{"compound": "CrNb₁₄N₁₅", "space_group": "P-62m", "method": "DFT-r2SCAN", "shear modulus [GPa]": 168, "Young's modulus [GPa]": 423}
{"compound": "RuSbTe₄", "space_group": "P1", "method": "r2SCAN+rVV10", "net moment [μB per atom]": 0.00}